DFT results

formula & space group & system & functional & result \\
\hline
trigonal ordered Ga0.5Al0.5N & P3m1, trigonal & - & PET-OMAD-S (machine-learned potential) & lowest q = 0 optical phonon frequency ν_opt (minus sign if imaginary) 173.3 1/cm \\
tetragonal lead(II) zirconate (PbZrO3) & P4mm, tetragonal & - & DFT (PBEsol) & lowest q = 0 optical phonon frequency ν_opt (minus sign if imaginary) -57.11 1/cm \\
monoclinic MoS3SeW & Cm, monoclinic & applied [001]–[010] shear of +6.75% & PBE+D3(BJ) & lowest q = 0 optical phonon frequency ν_opt (minus sign if imaginary) 131.5 1/cm \\
rhombohedral ordered Cd0.5Zn0.5O & R3m, rhombohedral & +0.5% biaxial strain parallel to (11-20) & DFT (PBE) & lowest q = 0 optical phonon frequency ν_opt (minus sign if imaginary) 61.44 1/cm \\
Ti3P2S3 & P-62m & - & PET-OMAD-S (machine-learned potential) & lowest q = 0 optical phonon frequency ν_opt (minus sign if imaginary) -39.33 1/cm \\
orthorhombic ordered Mg0.75Zn0.25F2 & Pmmm, orthorhombic & - & DFT (PBEsol) & lowest q = 0 optical phonon frequency ν_opt (minus sign if imaginary) 66.50 1/cm; relative permittivity εr (electronic contribution, averaged over directions) 2.123 \\
zirconium disulphide (ZrS2) & - & two-dimensional structure & DFT (PBEsol) & lowest q = 0 optical phonon frequency ν_opt (minus sign if imaginary) 159.1 1/cm \\
orthorhombic silicon(IV) sulfide & - & - & PBE+D3(BJ) & lowest q = 0 optical phonon frequency ν_opt (minus sign if imaginary) 85.05 1/cm; relative permittivity εr (electronic contribution, averaged over directions) 4.276 \\
monoclinic GeSSe & Cc, monoclinic & - & PET-OMAD-S (machine-learned potential) & lowest q = 0 optical phonon frequency ν_opt (minus sign if imaginary) 62.07 1/cm \\
orthorhombic ordered LiCl0.75Br0.25 & Cmmm, orthorhombic & -2% uniaxial deformation along [100] & PET-OMAD-S (machine-learned potential) & lowest q = 0 optical phonon frequency ν_opt (minus sign if imaginary) 92.82 1/cm \\
M-type lutetium orthotantalate & C2/c, monoclinic & - & PET-OMat-S (machine-learned potential) & lowest q = 0 optical phonon frequency ν_opt (minus sign if imaginary) 99.65 1/cm \\
cubic PtSiTi & F-43m, cubic & -2.4% biaxial strain parallel to (001) & DFT (PBE) & lowest q = 0 optical phonon frequency ν_opt (minus sign if imaginary) 253.8 1/cm; relative permittivity εr (electronic contribution, averaged over directions) 18.29; direction-averaged n(0) 4.277 \\